We ran HSE06 on Cs3CeF7 [Cm, No. 8] and found that its calculated band-gap energy is 5.14 eV.
We ran r2SCAN on YPd2GeSi [P4/nmm, No. 129] and found that its calculated band-gap energy is 0.00 eV.
When CsLuZnSe3 [Cmcm, No. 63] is calculated with HSE06, the calculated band-gap energy is 3.08 eV.
When K4Tl3MnO8 [C2/m, No. 12] is calculated with r2SCAN, the calculated band-gap energy is 0.56 eV.